Computed values

amorphous HfO2 with 6.7 F per nm², reaction MoCl5 → MoCl4* + Cl* at a full inhibitor layer of (dimethylamino)trimethylsilane (bound by SiMe3(NMe2) + F* → C2H6N* + SiC3H9F; 2.5 per nm²), 1.19 nm² cell
functional: rev-vdW-DF2//r2SCAN+rVV10
remark: not checked against measurements; a surface atom is drawn up, over an unknown barrier; one patch of a glass that a learned potential made; the slab has a lower form
reaction energy (from the separated reactants to the adsorbed products): -1.04 eV

W(110) surface covered by half a monolayer of oxygen on triply coordinated sites in a (2×1) pattern, tricarbonyl(trimethylenemethane)ruthenium adsorbed on a full inhibitor layer of (dimethylamino)trimethylsilane (bound by SiMe3(NMe2) → SiC3H9* + C2H6N*; 1.2 per nm²), less one molecule per cell,, 1.70 nm² cell, gas at 10 Pa
functional: transition-state theory on optB88-vdW//r2SCAN+rVV10
remark: not checked against measurements; with estimated vibrations
log10 of the equilibrium fractional coverage by the intact molecule, ignoring reactions (250 °C): -6.1

bare (100) face of TiN, reaction [C7H6O]* + Ru(tmm)(CO)3 → [C7H6O]Ru(tmm)(CO)2* + CO (Ru(tmm)(CO)3 = tricarbonyl(trimethylenemethane)ruthenium) at a full inhibitor layer of benzaldehyde (bound by benzaldehyde → benzaldehyde*; 2.2 per nm²), less one molecule per cell,, 1.78 nm² cell, gas at 10 Pa
functional: transition-state theory on rev-vdW-DF2//r2SCAN+rVV10
remark: not checked against measurements; from a constrained structure, not a true saddle; with estimated vibrations
Arrhenius activation energy of the reaction from the adsorbed state (250 °C): 1.52 eV
log10 of the rate constant of the reaction from the adsorbed state in s⁻¹ (250 °C): -1.6
log10 of the reaction probability per collision (250 °C): -13.6

bare Cu(111), reaction Si(OH)(OtBu)3 → C12H27O4Si* + H* (by O-H scission; Si(OH)(OtBu)3 = tris(tert-butoxy)(hydroxy)silane), 1.48 nm² cell
functional: r2SCAN+rVV10
remark: not checked against measurements
reaction energy (from the separated reactants to the adsorbed products, with the surface annealed): -1.91 eV

methylated amorphous SiO2 (a model of SiOCH), with 2.8 Si-CH3 and 1.4 OH per nm², carrying the product of O-H* + Mo(NMe2)4 → O-Mo(NMe2)3* + HNMe2, reaction Mo(NMe2)3* + H2 → MoH(NMe2)2* + HNMe2, 1.45 nm² cell
functional: r2SCAN+rVV10
remark: a structure isn't fully relaxed; one patch of a glass that a learned potential made; the reference surface isn't in its lowest form; the reference surface relaxed to a lower form; the slab may have a lower form
length of the new Mo-H bond in the product: 1.69 Å

bare Ru(0001) slab, bis(ethylcyclopentadienyl)ruthenium adsorbed on a full inhibitor layer of CF3C2H4SH (bound by CF3C2H4SH → C3H4SF3* + ½ H2; 5.7 per nm²), less one molecule per cell,, 1.57 nm² cell
functional: rev-vdW-DF2//r2SCAN+rVV10
remark: not checked against measurements; the reference layer relaxed to a lower form
molecular adsorption energy (negative if bound): -0.63 eV